Computed values

Q: What does GLLB-SC give for Ga<sub>2</sub>B<sub>2</sub>N<sub>3</sub>As (space group Pmm2) (at 8 GPa)?
A: The electron band mass is 0.51 mₑ.

Q: What does PET-OMAD-S (machine-learned potential) give for Ba4BiAs (space group Cmcm) (+0.75% biaxial strain in the (100) plane)?
A: The E<sub>strain</sub> is 0.875 meV per atom and the average in-plane stress (tensile positive) is 0.459 GPa.

Task: estimate the SCAN result for TaCrC2 (space group R-3m).
Answer: net spin moment 0.6 μ_B/atom

Task: estimate the GGA-PBE result for La<sub>2</sub>Fe<sub>3</sub>Ge<sub>5</sub> (space group Ibam).
Answer: V/N 18 Å³/atom

Task: estimate the LDA result for TiPt7Si5Ge3 (space group Pm).
Answer: V/N 15 Å³/atom

Q: What does GGA-PBEsol give for a sheet of CuO?
A: The mean NN distance is 1.942 Å, the vertical height h between the lowest and highest atoms is 2.729 Å, the lattice parameter a is 2.747 Å and the mean Cu-site bond distance (CN = 3) is 1.942 Å.

Q: What does GGA-PBE give for CsCl-type NiSi?
A: The theoretical density is 6.314 g/cm^3, the mean NN distance is 2.457 Å, the lattice parameter a is 2.837 Å and the shortest Ni–X distance (X any atom) is 2.457 Å.
Measurements on NiSi (Pnma) find a density of 5.93 g/cm³.

Q: What does rev-vdW-DF2 give for ZrMo<sub>3</sub>Fe<sub>3</sub>Ge<sub>6</sub> (space group Cmm2) (+3.6% shear strain between [010] and [100]) (remark: not the ground state)?
A: The net spin moment is 0.5 μ_B/atom.

Task: estimate the LDA result for VReS3Se (space group No. 156) (cell parameters taken from MoReS3Se).
Answer: D(E) averaged from about 0.2 eV below to about 0.2 eV above E<sub>F</sub> 0.992 states/eV per atom and max. atomic spin moment m<sub>s</sub> 0.000 μB

Q: What does PBE+D3(BJ) give for Nb<sub>4</sub>C<sub>3</sub> (space group R-3m)?
A: The V/N is 12 Å³/atom.

Q: What does MEAM (force field) give for PdCo<sub>5</sub> (space group P-6m2) (-1.2% biaxial strain in the (11-20) plane)?
A: The E<sub>strain</sub> is 3.874 meV per atom and the average in-plane stress (tensile positive) is -4.394 GPa.

Task: estimate the r²SCAN result for CoFe (space group Cmmm).
Answer: net spin moment 2.3 μ_B/atom
Experimentally, CoFe (ordered CsCl type, Pm-3m) has a saturation moment per atom of 2.5 μB (298 K, atomically ordered, approximate value).

Q: What does GGA-PBEsol give for Hf<sub>2</sub>Zr<sub>2</sub>AuCu (space group C2/m) (-4.5% biaxial strain in the (010) plane)?
A: The V/N is 19 Å³/atom.

Q: What does LDA (VWN) give for WAs (space group I41md)?
A: The D(E) averaged from about 0.2 eV below to about 0.2 eV above E<sub>F</sub> is 0.635 states/eV per atom and the Fermi velocity averaged over the Fermi surface is 4.053 10⁵ m/s.

Task: estimate the PET-OMAD-S (machine-learned potential) result for CsCl-type YZn (remark: without LO-TO splitting).
Answer: highest-frequency Γ mode without LO–TO splitting 149 cm⁻¹

Task: estimate the GGA-PBEsol result for ScBN<sub>2</sub> (space group R3m) (remark: doubtful: the cell is unstable against strain in DFT).
Answer: c<sub>11</sub> 124.2 GPa, c<sub>12</sub> 217.8 GPa, c<sub>13</sub> 125.0 GPa, c<sub>33</sub> 522.4 GPa and c<sub>44</sub> -193.7 GPa

Q: What does GGA-PBE give for Fe<sub>2</sub>CoPt<sub>3</sub>Ni<sub>2</sub> (space group Pmm2) (+2.25% shear strain between [001] and [010])?
A: The net spin moment is 1.3 μ_B/atom.

Q: What does GGA-PBEsol give for V<sub>6</sub>AlSb (space group Pm-3) (on the lattice of V6AlAs)?
A: The net spin moment is 0.0 μ_B/atom.

Task: estimate the MACE-MPA-0 (machine-learned potential) result for Cs2LiInI6 (space group P4/mmm) (remark: doubtful: it relaxed to a cell whose proportions differ from the given one's by over 8%).
Answer: Voigt–Reuss–Hill shear modulus 5.21 GPa, Young's modulus (Voigt–Reuss–Hill average) 13.46 GPa, c<sub>11</sub> 29.90 GPa, c<sub>12</sub> 7.88 GPa, c<sub>13</sub> 6.29 GPa and c<sub>33</sub> 9.98 GPa

Task: estimate the PBE+D3(BJ) result for ZrSnP2I2 (space group Pm).
Answer: formation enthalpy -0.5 eV per atom

Task: estimate the GGA-PBE result for NbVN2 (space group P3m1) (-1% biaxial strain in the (0001) plane).
Answer: lattice parameter a 2.835 Å, cell parameter along the c axis 11.14 Å, theoretical density 7.362 g/cm^3, mean NN distance 2.126 Å, shortest Nb–X distance (X in the first shell) 2.183 Å and maximum first-shell bond length around niobium 2.236 Å

Q: What does r²SCAN give for ordered Zr<sub>0.5</sub>Ti<sub>0.5</sub>S<sub>2</sub> (space group P-3m1)?
A: The computed E<sub>g</sub>^dir is 0.485 eV.

Q: What does GGA-PBE give for FeCo<sub>3</sub>S<sub>8</sub> (space group R-3) (remark: doubtful: it includes the strain energy of another functional's geometry)?
A: The formation enthalpy is -0.4 eV per atom.

Q: What does GGA-PBEsol give for Sc3GaN4 (space group Pmmm)?
A: The Voigt–Reuss–Hill shear modulus is 141.9 GPa, the Young's modulus (Voigt–Reuss–Hill average) is 348.4 GPa, the Poisson's ratio ν<sub>H</sub> in the Hill approximation is 0.227, the longitudinal wave velocity of the polycrystalline aggregate is 8.947 km s⁻¹ and the isotropic aggregate V<sub>S</sub> is 5.315 km s⁻¹.